Compound & Symmetry & Case & Functional & Remark & Result \\
\hline
low-density a-InGaZnO4 model with ρ = 4.75 g·cm⁻³ & - & In atom (bonded to 5 O at 2.03 to 2.30 Å), defect-free, melt-quenched sample 1 & HSE06 on r2SCAN geometries & such values missed their lab check, which had only other elements; a learned potential made the glass & QCC C_Q for In-115 -334 MHz \\
α-quartz SiO2 & P3221 & B on Si's site next to interstitial Cu, charge -1, spin 1/2, about C2 symmetry, nucleus: O with 2 Si at 1.61 to 1.62 Å, 4.61 Å from the atom with the most spin, mean of 2 alike & DD-PBE0 on HSE06 geometries & this charge is never the stable one & isotropic hyperfine parameter a for ¹⁷O -4.03 MHz; electron–nuclear dipolar coupling constant T for ¹⁷O (A∥ = A_iso + 2T) -1.09 MHz; ¹⁷O C_Q -4.95 MHz; net spin within the atom's Voronoi cell 0.006 electrons \\